First-principles data

[vdW-DF-C09] hcp yttrium (P6_3/mmc), (10-11)-oriented surface, 8.2 Å thick film: theoretical VBM–CBM gap = 0.00 eV; vs measured: bulk Y (α, P63/mmc): band gap 0 eV (a metal, no gap)
[HSE06] Mn2Na14O9 (P-3), neutral point defect V_Na (site 1 of 3), simulation box of 25 atoms: theoretical E_gap (HOMO-LUMO) = 1.872 eV, net μ_spin per cell = 9 μ_B, largest local spin magnetic moment μ_spin = 4.441 μ_B
[r2SCAN] C40 vanadium disilicide, (0001)-oriented surface, 10.6 Å thick film: DOS within ~0.2 eV of E_F = 0.414 states/eV per atom, DOS spin polarization near E_F = -7.27 %, largest local spin magnetic moment μ_spin = 1.454 μ_B
[PBEsol] CoGe2RhV2 (Pmn2_1), (100)-oriented surface, 5.6 Å thick film: DOS within ~0.2 eV of E_F = 1.019 states/eV per atom
[PBEsol] CN2NbTa2 (Amm2), (010)-oriented surface, 13.8 Å thick film: E_vac − E_F = 4.34 eV
[PBEsol+D3(BJ)] Ga8SSe5Te2, sheet: ionization energy = 5.63 eV
[PBE+D3(BJ)] KS2Sb (C2/c), (001)-oriented surface, 5.9 Å thick film: ionization energy = 4.96 eV
[PBE] TiCoSi (P-62m), As substituting for Si (next to 6 Co and 3 Ti), 16.7% As: DOS within ~0.4 eV of E_F = 0.787 states/eV per atom